DFT results

Within DFT (r2SCAN), Rb$_{2}$O$_{2}$F$_{6}$ in P1, #1 is found to have an electron mass (at 17° from the normal to the ab plane) of 2.0 m_e, an electron mass (at 18° from b) of 9.3 m_e and an electron mass (at 3° from a) of 23 m_e.
Within r2SCAN+rVV10, AgCs$_{5}$Br$_{4}$ in I4/mmm, #139 is found to have an electron mass (in the ab plane) of 0.30 m_e.